r2SCAN, from the elastic constants run on B₅C₂ (P2₁/c) finished: v_L (polycrystal) = 15.11 km/s, v_t (polycrystal) = 9.78 km/s, elastic Debye temperature = 1659 K